Relaxed structures from a DFT study of a vacancy of C next to a vacancy of C in C (Fd-3m)

They can include metastable forms and reference structures, such as a clean host or a free molecule. Learned potentials proposed many of the starting structures, and made any amorphous part.

A periodic cell (C214, charge -1, net moment 1 μB), relaxed in HSE06:
214
Lattice="0 0 10.6793 0 -10.6793 0 10.6793 0 0" pbc="T T T"
C 0.447 -10.236 0.442
C 4.003 -10.233 0.446
C 7.565 -10.235 0.444
C 2.225 -8.454 0.443
C 5.785 -8.455 0.444
C 9.346 -8.454 0.443
C 0.449 -6.669 0.44
C 4.006 -6.675 0.444
C 7.566 -6.675 0.444
C 2.232 -4.886 0.438
C 5.786 -4.894 0.444
C 9.348 -4.893 0.441
C 0.451 -3.114 0.438
C 3.999 -3.117 0.437
C 7.565 -3.115 0.443
C 2.227 -1.349 0.431
C 5.786 -1.337 0.446
C 9.345 -1.336 0.443
C 3.115 -9.344 1.335
C 6.674 -9.346 1.334
C 10.236 -9.344 1.333
C 1.336 -7.563 1.332
C 4.895 -7.565 1.334
C 8.456 -7.564 1.333
C 3.115 -5.79 1.34
C 6.676 -5.785 1.334
C 10.237 -5.783 1.332
C 1.339 -4.003 1.331
C 4.903 -4.002 1.34
C 8.456 -4.005 1.333
C 3.115 -2.229 1.329
C 6.676 -2.226 1.335
C 10.229 -2.226 1.339
C 1.338 -0.443 1.336
C 4.893 -0.447 1.333
C 8.455 -0.445 1.334
C 2.226 -10.234 2.225
C 5.784 -10.236 2.224
C 9.345 -10.235 2.223
C 0.446 -8.454 2.222
C 4.005 -8.455 2.225
C 7.565 -8.455 2.224
C 2.226 -6.676 2.226
C 5.785 -6.675 2.224
C 9.346 -6.674 2.223
C 0.448 -4.893 2.221
C 4.006 -4.894 2.225
C 7.566 -4.895 2.224
C 2.226 -3.115 2.222
C 5.788 -3.115 2.228
C 9.343 -3.115 2.226
C 0.446 -1.336 2.224
C 4.003 -1.338 2.222
C 7.565 -1.335 2.224
C 1.335 -9.344 3.113
C 4.894 -9.346 3.115
C 8.455 -9.345 3.114
C 3.115 -7.566 3.114
C 6.675 -7.565 3.114
C 10.235 -7.564 3.113
C 1.336 -5.784 3.114
C 4.896 -5.785 3.115
C 8.456 -5.785 3.113
C 3.115 -4.004 3.115
C 6.677 -4.005 3.115
C 10.236 -4.005 3.114
C 1.336 -2.225 3.114
C 4.894 -2.226 3.115
C 8.454 -2.225 3.114
C 3.115 -0.446 3.115
C 6.674 -0.446 3.115
C 10.235 -0.445 3.113
C 0.445 -10.234 4.003
C 4.005 -10.236 4.006
C 7.564 -10.235 4.004
C 2.225 -8.454 4.002
C 5.784 -8.456 4.004
C 9.345 -8.454 4.003
C 0.446 -6.674 4.003
C 4.005 -6.676 4.003
C 7.565 -6.675 4.004
C 2.226 -4.894 4.005
C 5.785 -4.895 4.005
C 9.346 -4.895 4.003
C 0.446 -3.115 4.005
C 4.004 -3.115 4.007
C 7.565 -3.115 4.003
C 2.226 -1.336 4.006
C 5.783 -1.336 4.006
C 9.343 -1.335 4.002
C 3.114 -9.342 4.892
C 6.674 -9.346 4.895
C 10.234 -9.345 4.894
C 1.336 -7.565 4.892
C 4.895 -7.565 4.895
C 8.455 -7.565 4.894
C 3.116 -5.787 4.892
C 6.674 -5.785 4.895
C 10.236 -5.784 4.894
C 1.338 -4.002 4.899
C 4.894 -4.006 4.896
C 8.453 -4.005 4.892
C 3.115 -2.226 4.901
C 6.676 -2.227 4.893
C 10.232 -2.225 4.891
C 1.334 -0.445 4.894
C 4.892 -0.449 4.899
C 8.454 -0.446 4.894
C 2.225 -10.228 5.779
C 5.783 -10.237 5.786
C 9.344 -10.235 5.784
C 0.445 -8.454 5.783
C 4.004 -8.454 5.785
C 7.564 -8.455 5.784
C 2.225 -6.676 5.781
C 5.784 -6.675 5.785
C 9.345 -6.674 5.784
C 0.447 -4.893 5.785
C 4.001 -4.897 5.783
C 7.565 -4.895 5.784
C 2.228 -3.112 5.796
C 5.789 -3.114 5.781
C 9.342 -3.115 5.78
C 0.441 -1.337 5.78
C 4.001 -1.341 5.793
C 7.564 -1.336 5.784
C 1.334 -9.343 6.674
C 4.893 -9.347 6.676
C 8.454 -9.345 6.673
C 3.115 -7.563 6.675
C 6.674 -7.565 6.674
C 10.235 -7.564 6.673
C 1.339 -5.786 6.671
C 4.894 -5.784 6.675
C 8.455 -5.785 6.673
C 3.117 -3.994 6.692
C 6.674 -4.006 6.675
C 10.23 -4 6.668
C 1.343 -2.223 6.686
C 4.886 -2.236 6.687
C 8.454 -2.226 6.674
C 3.109 -0.451 6.682
C 6.672 -0.448 6.676
C 10.234 -0.445 6.674
C 4.052 -3.163 7.533
C 2.163 -1.268 7.51
C 0.438 -10.228 7.566
C 4.002 -10.238 7.565
C 7.564 -10.236 7.563
C 2.225 -8.453 7.564
C 5.784 -8.455 7.564
C 9.343 -8.453 7.563
C 0.446 -6.673 7.563
C 4.002 -6.67 7.567
C 7.566 -6.676 7.564
C 2.223 -4.876 7.574
C 5.789 -4.901 7.568
C 9.345 -4.893 7.562
C 0.455 -3.116 7.57
C 7.564 -3.115 7.564
C 5.781 -1.34 7.565
C 9.347 -1.337 7.565
C 1.289 -4.036 8.406
C 3.115 -9.347 8.453
C 6.676 -9.343 8.453
C 10.231 -9.341 8.453
C 1.336 -7.562 8.454
C 4.894 -7.564 8.454
C 8.454 -7.565 8.453
C 3.112 -5.773 8.456
C 6.678 -5.788 8.453
C 10.231 -5.787 8.454
C 4.885 -3.998 8.452
C 8.455 -4.004 8.453
C 6.672 -2.226 8.454
C 10.24 -2.228 8.453
C 1.341 -0.452 8.451
C 4.889 -0.451 8.454
C 8.455 -0.446 8.453
C 2.225 -10.239 9.34
C 5.79 -10.229 9.342
C 9.344 -10.234 9.343
C 0.446 -8.453 9.343
C 4.004 -8.454 9.343
C 7.566 -8.455 9.343
C 2.226 -6.668 9.343
C 5.788 -6.677 9.344
C 9.344 -6.676 9.342
C 0.455 -4.881 9.332
C 3.997 -4.882 9.345
C 7.565 -4.895 9.343
C 5.78 -3.115 9.34
C 9.348 -3.115 9.342
C 0.457 -1.349 9.341
C 7.564 -1.336 9.343
C 4.064 -1.277 9.39
C 1.337 -9.346 10.231
C 4.894 -9.345 10.233
C 8.455 -9.344 10.233
C 3.115 -7.563 10.232
C 6.676 -7.566 10.233
C 10.236 -7.563 10.232
C 1.339 -5.775 10.228
C 4.9 -5.789 10.232
C 8.456 -5.784 10.233
C 6.673 -4.003 10.231
C 10.239 -4.003 10.229
C 4.883 -2.228 10.219
C 8.455 -2.226 10.232
C 3.113 -0.458 10.219
C 6.675 -0.446 10.233
C 10.233 -0.443 10.231
C 3.177 -4.058 10.3
C 1.276 -2.178 10.292

A periodic cell (C214, net moment 2 μB), relaxed in HSE06:
214
Lattice="0 0 10.6793 0 -10.6793 0 10.6793 0 0" pbc="T T T"
C 0.443 -10.231 0.44
C 4.005 -10.234 0.443
C 7.565 -10.23 0.439
C 2.225 -8.453 0.443
C 5.781 -8.453 0.448
C 9.346 -8.45 0.443
C 4.005 -6.673 0.445
C 7.566 -6.673 0.447
C 2.226 -4.894 0.445
C 5.785 -4.895 0.445
C 0.445 -3.113 0.444
C 4.005 -3.114 0.444
C 7.565 -3.115 0.444
C 2.224 -1.333 0.443
C 5.785 -1.333 0.443
C 9.343 -1.331 0.44
C 0.455 -6.676 0.455
C 9.345 -4.889 0.454
C 3.115 -9.344 1.333
C 6.677 -9.341 1.332
C 10.233 -9.343 1.332
C 1.339 -7.565 1.339
C 4.895 -7.563 1.335
C 8.455 -7.564 1.334
C 3.115 -5.784 1.335
C 6.676 -5.785 1.335
C 10.236 -5.785 1.338
C 1.335 -4.004 1.334
C 4.895 -4.004 1.334
C 8.455 -4.003 1.338
C 3.115 -2.224 1.333
C 6.675 -2.224 1.332
C 10.234 -2.222 1.333
C 1.334 -0.444 1.332
C 4.895 -0.444 1.332
C 8.456 -0.441 1.33
C 2.224 -10.234 2.223
C 5.785 -10.234 2.222
C 9.345 -10.233 2.224
C 0.445 -8.455 2.226
C 4.005 -8.454 2.223
C 7.567 -8.454 2.225
C 2.227 -6.674 2.226
C 5.786 -6.674 2.226
C 9.345 -6.675 2.227
C 0.446 -4.894 2.226
C 4.005 -4.894 2.224
C 7.565 -4.896 2.227
C 2.225 -3.114 2.224
C 5.785 -3.115 2.223
C 9.344 -3.113 2.225
C 0.445 -1.333 2.223
C 4.005 -1.334 2.223
C 7.564 -1.334 2.221
C 1.334 -9.345 3.115
C 4.895 -9.345 3.112
C 8.455 -9.345 3.116
C 3.117 -7.564 3.112
C 6.677 -7.566 3.117
C 10.234 -7.566 3.117
C 1.336 -5.784 3.115
C 4.895 -5.785 3.114
C 8.455 -5.787 3.118
C 3.115 -4.005 3.114
C 6.675 -4.005 3.114
C 10.235 -4.004 3.115
C 1.334 -2.224 3.114
C 4.895 -2.225 3.113
C 8.454 -2.226 3.112
C 3.114 -0.445 3.113
C 6.675 -0.445 3.112
C 10.234 -0.445 3.114
C 0.443 -10.234 4.008
C 4.005 -10.235 4.002
C 7.565 -10.236 4.005
C 2.229 -8.455 4
C 5.785 -8.455 4.004
C 9.346 -8.457 4.01
C 0.446 -6.676 4.006
C 4.004 -6.675 4.001
C 7.568 -6.679 4.011
C 2.225 -4.895 4.005
C 5.785 -4.896 4.004
C 9.344 -4.896 4.006
C 0.445 -3.115 4.004
C 4.005 -3.115 4.004
C 7.564 -3.116 4.003
C 2.224 -1.335 4.003
C 5.785 -1.335 4.003
C 9.344 -1.339 4.002
C 3.116 -9.345 4.892
C 6.672 -9.348 4.894
C 10.232 -9.342 4.901
C 1.345 -7.565 4.887
C 4.891 -7.565 4.889
C 8.461 -7.573 4.908
C 3.116 -5.784 4.893
C 6.674 -5.788 4.894
C 10.235 -5.784 4.897
C 1.334 -4.005 4.895
C 4.895 -4.006 4.894
C 8.454 -4.007 4.895
C 3.114 -2.225 4.893
C 6.673 -2.227 4.893
C 10.234 -2.228 4.895
C 8.453 -0.455 4.888
C 1.334 -0.446 4.894
C 4.894 -0.446 4.893
C 2.225 -10.235 5.783
C 5.783 -10.237 5.784
C 9.342 -10.236 5.791
C 0.449 -8.453 5.789
C 4.004 -8.455 5.782
C 7.578 -8.457 5.804
C 2.228 -6.673 5.784
C 5.775 -6.677 5.774
C 9.346 -6.694 5.807
C 0.445 -4.895 5.787
C 4.004 -4.894 5.783
C 7.564 -4.898 5.783
C 2.224 -3.115 5.784
C 5.784 -3.116 5.783
C 9.343 -3.119 5.786
C 0.444 -1.336 5.784
C 4.004 -1.336 5.783
C 7.563 -1.339 5.784
C 8.392 -9.433 6.624
C 10.326 -7.506 6.622
C 1.339 -9.343 6.671
C 4.894 -9.344 6.674
C 3.116 -7.565 6.673
C 6.671 -7.566 6.677
C 1.344 -5.776 6.676
C 4.892 -5.785 6.672
C 8.453 -5.808 6.693
C 3.115 -4.002 6.674
C 6.674 -4.007 6.675
C 10.231 -4.012 6.678
C 1.333 -2.227 6.673
C 4.892 -2.227 6.673
C 8.453 -2.228 6.675
C 6.664 -0.456 6.675
C 3.115 -0.446 6.672
C 10.233 -0.448 6.672
C 7.473 -6.623 7.505
C 0.439 -10.227 7.554
C 4.004 -10.234 7.563
C 7.565 -10.236 7.563
C 2.225 -8.455 7.563
C 5.783 -8.452 7.562
C 0.448 -6.679 7.565
C 4.004 -6.674 7.564
C 2.229 -4.89 7.564
C 5.774 -4.888 7.564
C 9.338 -4.909 7.572
C 0.442 -3.118 7.565
C 4.002 -3.113 7.563
C 7.564 -3.118 7.565
C 2.225 -1.336 7.562
C 5.78 -1.34 7.564
C 9.343 -1.335 7.563
C 6.689 -9.323 8.444
C 8.452 -0.443 8.449
C 10.285 -9.389 8.473
C 3.115 -9.344 8.453
C 1.337 -7.563 8.451
C 4.894 -7.564 8.454
C 3.115 -5.783 8.454
C 6.67 -5.79 8.452
C 10.22 -5.805 8.456
C 1.335 -4.005 8.454
C 4.89 -4.001 8.454
C 8.453 -4.011 8.456
C 3.114 -2.224 8.453
C 6.674 -2.227 8.454
C 10.232 -2.226 8.453
C 1.339 -0.449 8.452
C 4.895 -0.444 8.452
C 2.224 -10.233 9.341
C 5.784 -10.231 9.343
C 9.338 -10.211 9.314
C 4.004 -8.454 9.343
C 0.431 -8.445 9.322
C 2.225 -6.675 9.343
C 5.781 -6.672 9.342
C 0.447 -4.895 9.347
C 4.004 -4.893 9.344
C 7.567 -4.902 9.341
C 2.224 -3.113 9.344
C 5.785 -3.116 9.344
C 9.343 -3.117 9.344
C 0.443 -1.333 9.34
C 4.005 -1.334 9.343
C 7.566 -1.333 9.342
C 7.514 -8.474 9.388
C 9.407 -6.625 9.432
C 1.335 -9.344 10.23
C 4.895 -9.342 10.232
C 8.461 -9.315 10.21
C 3.115 -7.564 10.234
C 6.68 -7.555 10.226
C 10.234 -7.564 10.235
C 1.337 -5.785 10.236
C 4.894 -5.784 10.234
C 8.457 -5.792 10.235
C 3.114 -4.003 10.234
C 6.676 -4.009 10.233
C 10.234 -4.006 10.235
C 1.334 -2.223 10.233
C 4.896 -2.224 10.233
C 8.454 -2.225 10.232
C 3.115 -0.444 10.233
C 6.677 -0.441 10.23
C 10.234 -0.44 10.229

A periodic cell (C214, charge -2), relaxed in HSE06:
214
Lattice="0 0 10.6793 0 -10.6793 0 10.6793 0 0" pbc="T T T"
C 0.443 -10.233 0.443
C 4.005 -10.234 0.444
C 7.57 -10.238 0.446
C 2.227 -8.455 0.447
C 5.781 -8.452 0.448
C 9.342 -8.452 0.434
C 0.448 -6.68 0.446
C 4.006 -6.675 0.443
C 7.568 -6.678 0.436
C 2.225 -4.896 0.443
C 5.787 -4.897 0.441
C 9.342 -4.891 0.448
C 0.445 -3.115 0.444
C 4.005 -3.116 0.443
C 7.565 -3.116 0.443
C 2.224 -1.334 0.444
C 5.786 -1.335 0.443
C 9.345 -1.337 0.447
C 3.116 -9.344 1.335
C 6.676 -9.345 1.333
C 10.231 -9.341 1.33
C 1.337 -7.564 1.336
C 4.893 -7.566 1.336
C 8.455 -7.565 1.328
C 3.115 -5.785 1.333
C 6.678 -5.788 1.329
C 10.235 -5.786 1.333
C 1.335 -4.006 1.333
C 4.896 -4.006 1.333
C 8.456 -4.003 1.336
C 3.115 -2.225 1.334
C 6.675 -2.226 1.333
C 10.234 -2.226 1.335
C 1.333 -0.444 1.334
C 4.896 -0.445 1.333
C 8.454 -0.448 1.336
C 2.224 -10.234 2.225
C 5.785 -10.234 2.224
C 9.344 -10.233 2.224
C 0.444 -8.454 2.224
C 4.004 -8.454 2.225
C 7.566 -8.454 2.223
C 2.226 -6.675 2.225
C 5.786 -6.675 2.223
C 9.344 -6.676 2.223
C 0.445 -4.895 2.224
C 4.005 -4.895 2.223
C 7.565 -4.896 2.223
C 2.224 -3.115 2.224
C 5.785 -3.116 2.223
C 9.344 -3.114 2.225
C 0.444 -1.334 2.225
C 4.005 -1.335 2.224
C 7.565 -1.336 2.225
C 1.333 -9.344 3.115
C 4.893 -9.344 3.113
C 8.455 -9.343 3.115
C 3.115 -7.565 3.113
C 6.676 -7.565 3.114
C 10.233 -7.565 3.115
C 1.334 -5.785 3.114
C 4.896 -5.785 3.113
C 8.455 -5.786 3.114
C 3.115 -4.005 3.114
C 6.675 -4.006 3.113
C 10.234 -4.004 3.113
C 1.334 -2.224 3.115
C 4.895 -2.225 3.114
C 8.455 -2.226 3.113
C 3.114 -0.444 3.115
C 6.675 -0.445 3.114
C 10.234 -0.444 3.115
C 0.441 -10.231 4.008
C 4.004 -10.234 4.005
C 7.564 -10.233 4.005
C 2.227 -8.453 4.002
C 5.782 -8.455 4.001
C 9.344 -8.454 4.01
C 0.444 -6.674 4.005
C 4.004 -6.675 4.003
C 7.567 -6.678 4.008
C 2.224 -4.895 4.005
C 5.786 -4.896 4.004
C 9.345 -4.892 4.001
C 0.444 -3.114 4.005
C 4.005 -3.115 4.004
C 7.565 -3.114 4.003
C 2.223 -1.334 4.005
C 5.785 -1.334 4.005
C 9.343 -1.337 4.002
C 3.114 -9.344 4.895
C 6.671 -9.339 4.892
C 10.23 -9.341 4.902
C 1.339 -7.567 4.89
C 4.892 -7.564 4.891
C 8.457 -7.567 4.904
C 3.114 -5.785 4.894
C 6.676 -5.786 4.895
C 10.229 -5.781 4.892
C 1.333 -4.005 4.895
C 4.896 -4.006 4.894
C 8.454 -4.002 4.891
C 3.114 -2.224 4.894
C 6.675 -2.225 4.894
C 10.234 -2.224 4.895
C 1.332 -0.442 4.896
C 4.895 -0.444 4.895
C 8.457 -0.449 4.89
C 2.22 -10.231 5.787
C 5.785 -10.233 5.785
C 9.334 -10.225 5.793
C 4.005 -8.454 5.785
C 7.575 -8.458 5.798
C 0.435 -8.444 5.793
C 2.224 -6.674 5.785
C 5.783 -6.68 5.78
C 9.348 -6.685 5.798
C 0.443 -4.896 5.785
C 4.005 -4.895 5.784
C 7.57 -4.893 5.78
C 2.224 -3.114 5.784
C 5.785 -3.115 5.784
C 9.344 -3.115 5.785
C 0.441 -1.33 5.787
C 4.004 -1.334 5.784
C 7.564 -1.334 5.785
C 8.411 -9.388 6.63
C 10.278 -7.521 6.63
C 1.327 -9.341 6.677
C 4.899 -9.341 6.677
C 3.113 -7.565 6.675
C 6.689 -7.561 6.684
C 1.337 -5.781 6.679
C 4.896 -5.786 6.673
C 8.451 -5.799 6.684
C 3.116 -4.004 6.674
C 6.676 -4.006 6.673
C 10.231 -4.009 6.677
C 1.333 -2.224 6.674
C 4.893 -2.226 6.674
C 8.455 -2.224 6.675
C 3.114 -0.444 6.674
C 6.671 -0.447 6.679
C 10.23 -0.437 6.677
C 7.52 -6.631 7.52
C 0.435 -10.225 7.574
C 4.005 -10.233 7.564
C 7.575 -10.22 7.56
C 2.219 -8.454 7.564
C 5.795 -8.452 7.566
C 0.431 -6.685 7.56
C 4.006 -6.676 7.564
C 2.227 -4.892 7.563
C 5.781 -4.891 7.566
C 9.342 -4.905 7.566
C 0.444 -3.115 7.564
C 4.004 -3.114 7.564
C 7.566 -3.116 7.564
C 2.227 -1.337 7.565
C 5.782 -1.337 7.563
C 9.344 -1.329 7.564
C 6.684 -5.794 8.443
C 10.278 -9.388 8.497
C 3.113 -9.343 8.453
C 6.689 -9.334 8.457
C 1.325 -7.567 8.451
C 4.9 -7.565 8.453
C 3.115 -5.786 8.453
C 10.224 -5.799 8.457
C 1.337 -4.002 8.454
C 4.893 -4.003 8.452
C 8.455 -4.011 8.453
C 3.115 -2.226 8.453
C 6.676 -2.225 8.453
C 10.233 -2.224 8.453
C 1.339 -0.449 8.451
C 4.892 -0.448 8.454
C 8.457 -0.435 8.451
C 2.224 -10.233 9.344
C 5.783 -10.238 9.338
C 9.348 -10.22 9.333
C 0.431 -8.458 9.333
C 4.006 -8.454 9.342
C 2.221 -6.678 9.34
C 5.793 -6.678 9.34
C 0.448 -4.893 9.338
C 4.006 -4.896 9.343
C 7.568 -4.903 9.34
C 2.226 -3.114 9.343
C 5.786 -3.116 9.343
C 9.344 -3.116 9.342
C 0.444 -1.334 9.344
C 4.004 -1.336 9.343
C 7.567 -1.331 9.34
C 7.52 -8.498 9.387
C 9.388 -6.631 9.387
C 1.337 -9.339 10.237
C 4.896 -9.345 10.232
C 8.451 -9.334 10.219
C 3.115 -7.565 10.232
C 6.684 -7.575 10.224
C 10.224 -7.561 10.219
C 1.334 -5.786 10.232
C 4.899 -5.788 10.23
C 8.465 -5.794 10.224
C 3.115 -4.006 10.233
C 6.678 -4.009 10.23
C 10.235 -4.006 10.232
C 1.334 -2.225 10.233
C 4.896 -2.226 10.233
C 8.455 -2.225 10.232
C 3.114 -0.445 10.233
C 6.676 -0.444 10.232
C 10.229 -0.447 10.237
